r2SCAN predicts that an O atom (bonded to 2 In and 2 Zn; 3.48 Å from the defect) at an O vacancy holding one H (charge +1; as H on metal; the missing O was bonded to 1 In, 2 Ga and 1 Zn; nearest metals Ga at 2.0 Å, Ga at 2.0 Å, Zn at 2.1 Å, In at 2.4 Å and Zn at 3.7 Å) in reduced-density amorphous InGaZnO4 (ρ = 5.24 g cm⁻³) (remark: not checked against measurements; a learned potential made the glass; the structure isn't a minimum in HSE06; without the cell's charged background, about 0.2 eV higher per unit of positive charge; with the core hole its sign may differ) has an initial-state O 1s core-level shift (CLS) from the mean O binding energy in the defect-free film of 0.28 eV and an O 1s BE shift (initial state only, same atom, defective minus pristine) of 0.17 eV.